1. Cs2PtTeO6 [P-3m1]: GGA-PBEsol lowest optical phonon at the zone centre (negative if imaginary) 26.66 cm⁻¹, mean electronic relative permittivity 3.660, long-wavelength refractive index (mean over directions) 1.913, birefringence (extraordinary less ordinary index) 0.589
2. Cu2SrSnSe4 [I-42m]: PET-MAD-S 1.6 (machine-learned potential) lowest optical phonon at the zone centre (negative if imaginary) 21.92 cm⁻¹
3. VRuFe2 [P4/mmm]: PET-OMat-S (machine-learned potential) lowest optical phonon at the zone centre (negative if imaginary) 165.6 cm⁻¹
4. Fe5Co3Ni6 [Cm]: EAM (force field) lowest optical phonon at the zone centre (negative if imaginary) 69.82 cm⁻¹
5. Y2ScAlO6 [C2/m]: GGA-PBEsol lowest optical phonon at the zone centre (negative if imaginary) 34.49 cm⁻¹, mean electronic relative permittivity 4.548, long-wavelength refractive index (mean over directions) 2.132
6. Cs2RbRuF6 [I4/m]: PET-OMat-S (machine-learned potential) lowest optical phonon at the zone centre (negative if imaginary) 29.94 cm⁻¹
7. Ca2Ir4InSi3 [P-4m2]: GGA-PBEsol lowest optical phonon at the zone centre (negative if imaginary) 56.53 cm⁻¹
8. CaRuFeP2 [I-4m2]: PET-OMat-S (machine-learned potential) lowest optical phonon at the zone centre (negative if imaginary) 171.1 cm⁻¹
9. MgTaPt2 [Fm-3m]: vdW-DF3-opt2 lowest optical phonon at the zone centre (negative if imaginary) 33.57 cm⁻¹
10. C10H10Cl4N2Pt [C2/m], pressure: 3 GPa: r²SCAN+D3(BJ) lowest optical phonon at the zone centre (negative if imaginary) 67.43 cm⁻¹
11. Co5Al [P-62m]: GGA-PBEsol lowest optical phonon at the zone centre (negative if imaginary) 147.3 cm⁻¹
12. C24H22N2O4 [P-1], at 1.5 GPa: PET-OMat-S+D3(BJ) (machine-learned potential) lowest optical phonon at the zone centre (negative if imaginary) 51.47 cm⁻¹